Calculated properties

According to r²SCAN, Cr3Ga4 [C2/m] has a relative change in magnetic moment per unit volumetric strain, (dM/M)/(dV/V) of 1.16 and a bulk modulus under hydrostatic loading of 75.1 GPa.
At the r²SCAN level, GdFe2Ge2 [I4/mmm] (remark: metallic, and in good metals electrons carry most of the heat) shows a K/μ of 1.86, a longitudinal elastic wave velocity (vl) of 4.86 km/s, a transverse acoustic velocity of 2.72 km/s, an average acoustic velocity of 3.03 km/s, a Debye temp. of 351 K and a κph,min of 0.87 W/m-K.
According to r²SCAN+U, low-temperature 4H-strontium manganese trioxide has a 3d-projected electron count per Mn site in the occupied bands of 4.8, a DOS-weighted average of E − E_VBM over occupied Mn 3d states of -3.84 eV, a 2p-projected electron count per O site in the occupied bands of 5.1 and a DOS-weighted average of E − E_VBM over occupied O 2p states of -2.38 eV.
According to r²SCAN, Ba5Dy8Zn4O21 [I4/m] (remark: 4f levels left out) has a pressure derivative of the band gap of 0.8 meV/GPa, a calculated derivative of the band gap with respect to ln V of -0.10 eV, a calculated derivative of the smallest direct gap with respect to ln V of -0.24 eV and a bulk modulus under hydrostatic loading of 134 GPa.
At the r²SCAN level, WMo2 [Fmmm] shows a DOS at EF of 0.48 per eV per atom.
At the r²SCAN shifted to the HSE06 gap level, NaCuRhF6 [P42nm] shows an index of refraction at 589 nm for light polarized perpendicular to the c-axis of 1.75 and a refractive index for 589 nm light polarised parallel to the c-axis of 1.80.
At the r²SCAN+U level, SrMgMn(PO4)2 [P-1] shows an elastic tensor component C24 of -1.3 GPa, an elastic tensor component C25 of 4.9 GPa, an elastic tensor component C26 of 5.4 GPa, an elastic tensor component C34 of 4.0 GPa, an elastic tensor component C35 of 16.7 GPa and an elastic tensor component C36 of 2.7 GPa.
At the r²SCAN level, MgAgAu4Al2 [R-3m] shows a real part of the dielectric constant at a wavelength of 633 nm of -14 and an imaginary part of the dielectric function at 633 nm of 21.
According to HSE06, Sr2UO5 [P21/c] has a calculated min. direct gap of 4.11 eV, a calculated band gap with SOC of 3.73 eV and a calculated direct band gap with SOC of 3.73 eV.
At the r²SCAN+rVV10 level, Cs4GeSb2Cl12 [R-3m] shows a shortest Sb–Cl distance of 2.50 angstrom, a shortest Ge–Cl distance of 2.60 angstrom and a shortest Cs–Cl distance of 3.69 angstrom.
According to r²SCAN+U, Sr2TiTaO6 [P4/mmm] has a total magnetic moment per atom of 0.00 Bohr magnetons per atom.
According to r²SCAN+rVV10, Np-237 Mossbauer data on NpO2F2 (neptunyl difluoride) [R-3m] has a Np IS vs. NpAl2 of -39 mm/s.